{"formula": "isolated neutral Y–Sn atom pair", "case": "lowest electronic state found, classical scattering by the repulsive part of the potential, by centre-of-mass energy", "xc": "scalar-relativistic MP2", "remark": "not checked against measurements", "momentum-transfer cross section (at 100 eV) [Å²]": 5.39, "momentum-transfer cross section (at 300 eV) [Å²]": 3.33, "momentum-transfer cross section (at 1000 eV) [Å²]": 1.85, "momentum-transfer cross section (at 3000 eV) [Å²]": 0.982}
{"formula": "isolated neutral F–Sr atom pair", "case": "lowest electronic state found, classical scattering by the repulsive part of the potential, by centre-of-mass energy", "xc": "scalar-relativistic CCSD(T)", "remark": "not checked against measurements", "momentum-transfer cross section (at 100 eV) [Å²]": 2.78, "momentum-transfer cross section (at 300 eV) [Å²]": 1.68, "momentum-transfer cross section (at 1000 eV) [Å²]": 0.827, "momentum-transfer cross section (at 3000 eV) [Å²]": 0.369}
{"formula": "isolated neutral Cr–Zn atom pair", "case": "lowest electronic state found, classical scattering by the repulsive part of the potential, by centre-of-mass energy", "xc": "scalar-relativistic CCSD(T)", "remark": "not checked against measurements; less sure, as one determinant describes the pair poorly", "momentum-transfer cross section (at 100 eV) [Å²]": 3.51, "momentum-transfer cross section (at 300 eV) [Å²]": 2.07, "momentum-transfer cross section (at 1000 eV) [Å²]": 1.07, "momentum-transfer cross section (at 3000 eV) [Å²]": 0.562}
{"formula": "isolated neutral N–Hg atom pair", "case": "lowest electronic state found, classical scattering by the repulsive part of the potential, by centre-of-mass energy", "xc": "scalar-relativistic MP2", "remark": "not checked against measurements", "momentum-transfer cross section (at 100 eV) [Å²]": 2.98, "momentum-transfer cross section (at 300 eV) [Å²]": 1.80, "momentum-transfer cross section (at 1000 eV) [Å²]": 0.927, "momentum-transfer cross section (at 3000 eV) [Å²]": 0.440}